With r²SCAN, we obtain for trigonal Cu4Sr3As4 (P-3m1, No. 164) an energy of formation of -0.75 eV/atom.